First-principles data

crystal & case & method & remark & result \\
\hline
hydroxylated (-111) surface of monoclinic HfO2 with 2.3 terminal and 2.3 bridging OH groups per nm² & surface Hf atom (bonded to 6 O, and to O of the adsorbate; 1.6 Å below the adsorbate-free surface's top heavy atom; one of 2 alike) beside the adsorbed product of the step O-H* + Ti(OiPr)4 → O-Ti(OiPr)3* + iPrOH, coverage 0.76 per nm² & HSE06 ΔSCF on r2SCAN+rVV10 geometries & its lab check passed, but had no case like this; the product may have lower forms; less sure for a transition metal in a compound & Hf 4f7/2 relative binding energy (substrate line set to zero) 0.13 eV \\
OH-terminated α-quartz SiO2(0001) with 9.7 OH nm⁻² as geminal silanols & Hf atom (in Cl3Hf; bonded to 3 Cl, and to 2 O of the surface) of the adsorbed product of the step O-H* + HfCl4 → O-HfCl3* + HCl, coverage 0.70 per nm² & HSE06 ΔSCF on r2SCAN+rVV10 geometries & not checked against measurements; the product may have lower forms; less sure for a transition metal in a compound & ΔE_B(Hf 4f7/2) relative to Hf bound to 4 Cl in HfCl4(g) -1.13 eV \\
(0001)-oriented β-Si3N4 with surface concentrations of 6.0 × 10¹⁴ NH2/cm² and 6.0 × 10¹⁴ NH/cm² & Hf atom (in C6H19HfN4; bonded to 3 N, and to 2 N of the surface) of the adsorbed product of the step N-Hf(NEtMe)3* + N2H4 → N-Hf(NEtMe)2(NHNH2)* + HNEtMe (earlier: Hf(NEtMe)4 binds at N-H and loses NEtMe as HNEtMe), coverage 0.67 per nm² & PBEsol ΔSCF on r2SCAN+rVV10 geometries & not checked against measurements; the product may have lower forms; less sure for a transition metal in a compound & ΔE_B(Hf 4f7/2) relative to Hf with 4 N nearest neighbors in gas-phase Hf(NEtMe)4 -1.01 eV \\
hydroxylated (0001) surface of α-Al2O3 with a bridging OH density of 15.3 nm⁻² & Hf atom (bonded to 4 Cl, and to 3 O of the surface) of intact adsorbed HfCl4, coverage 0.73 per nm² & PBEsol ΔSCF on r2SCAN+rVV10 geometries & not checked against measurements; less sure for a transition metal in a compound & ΔE_B(Hf 4f7/2) relative to Hf bound to 4 Cl in HfCl4(g) -2.97 eV \\